First-principles data

With HSE06, we obtain for As on Zn's site in ZnInGaO4 in R3m (remark: this charge state isn't settled) a distance between As and its nearest neighbor O in the +3 charge state of 1.70 Å, an off-center distance of the As dopant, charge state +3 of 0.09 Å, a distance between As and its nearest neighbor O in the +1 charge state of 1.83 Å and an off-center distance of the As dopant, charge state +1 of 0.08 Å.

With DD-RSH-CAM, we obtain for arsenic in an interstitial position in alpha-quartz silica a distance between As and its nearest neighbor O in the +3 charge state of 1.66 Å, a distance between As and its nearest neighbor O in the +2 charge state of 1.94 Å, a distance between As and its nearest neighbor O in the +1 charge state of 1.97 Å, a distance between As and its nearest neighbor O in the 0 charge state of 1.78 Å, a distance between As and its nearest neighbor O in the -1 charge state of 1.88 Å and a distance between As and its nearest neighbor Si in the -2 charge state of 2.28 Å.

Calculations on arsenic incorporated on the titanium sublattice in rutile (titanium dioxide) with HSE06 yield a distance between As and its nearest neighbor O in the +1 charge state of 1.83 Å, an off-center distance of the As dopant, charge state +1 of 0.00 Å, a distance between As and its nearest neighbor O in the -1 charge state of 2.04 Å and an off-center distance of the As dopant, charge state -1 of 0.02 Å.

With r2SCAN, we obtain for arsenic incorporated on the lead sublattice in ordered PbZr0.5Ti0.5O3 in R3m (on the 3a site with 9 O neighbours at a mean 2.77 Å) a distance between As and its nearest neighbor O in the +3 charge state of 1.76 Å, an off-center distance of the As dopant, charge state +3 of 1.91 Å, a distance between As and its nearest neighbor O in the +1 charge state of 1.81 Å and an off-center distance of the As dopant, charge state +1 of 0.66 Å.

Calculations on arsenic in an interstitial position in rutile germania with HSE06 (remark: the guest may have taken a host atom's site) yield a distance between As and its nearest neighbor O in the +5 charge state of 1.76 Å.

Calculations on arsenic incorporated on the indium sublattice in cubic indium(III) oxide (on the 8a site with 6 O neighbours at a mean 2.18 Å) with HSE06 (remark: this charge state isn't settled) yield a distance between As and its nearest neighbor O in the +2 charge state of 1.88 Å and an off-center distance of the As dopant, charge state +2 of 0.00 Å.

With r2SCAN, we obtain for arsenic in an interstitial position in periclase (magnesium oxide) (remark: this charge state isn't settled) a distance between As and its nearest neighbor O in the +3 charge state of 1.79 Å and a distance between As and its nearest neighbor O in the -1 charge state of 1.77 Å.

With r2SCAN, we obtain for arsenic in an interstitial position in magnesium aluminate spinel a distance between As and its nearest neighbor O in the +5 charge state of 1.81 Å, a distance between As and its nearest neighbor O in the +3 charge state of 1.84 Å, a distance between As and its nearest neighbor O in the +2 charge state of 1.78 Å, a distance between As and its nearest neighbor O in the +1 charge state of 1.81 Å, a distance between As and its nearest neighbor O in the 0 charge state of 1.77 Å and a distance between As and its nearest neighbor O in the -1 charge state of 1.82 Å.

Calculations on arsenic incorporated on the oxygen sublattice in ferroelectric lithium tantalate in R3c with r2SCAN yield a distance between As and its nearest neighbor O in the +3 charge state of 1.79 Å, an off-center distance of the As dopant, charge state +3 of 1.27 Å, a distance between As and its nearest neighbor O in the +1 charge state of 1.97 Å, an off-center distance of the As dopant, charge state +1 of 0.74 Å, a distance between As and its nearest neighbor Li in the -1 charge state of 2.27 Å and an off-center distance of the As dopant, charge state -1 of 0.62 Å.

With DD-RSH-CAM, we obtain for arsenic incorporated on the titanium sublattice in rhombohedral BTO a distance between As and its nearest neighbor O in the +1 charge state of 1.68 Å, an off-center distance of the As dopant, charge state +1 of 0.32 Å, a distance between As and its nearest neighbor O in the -1 charge state of 1.81 Å and an off-center distance of the As dopant, charge state -1 of 0.39 Å.

Calculations on arsenic incorporated on the oxygen sublattice in cubic scandia in Ia-3 with DD-RSH-CAM yield a distance between As and its nearest neighbor O in the +1 charge state of 1.86 Å, an off-center distance of the As dopant, charge state +1 of 0.90 Å, a distance between As and its nearest neighbor Sc in the -1 charge state of 2.37 Å and an off-center distance of the As dopant, charge state -1 of 0.54 Å.

With DD-RSH-CAM, we obtain for arsenic incorporated on the zinc sublattice in wurtzite zinc oxide in P63mc (remark: this charge state isn't settled) a distance between As and its nearest neighbor O in the +3 charge state of 1.69 Å, an off-center distance of the As dopant, charge state +3 of 0.02 Å, a distance between As and its nearest neighbor O in the +1 charge state of 1.79 Å and an off-center distance of the As dopant, charge state +1 of 0.11 Å.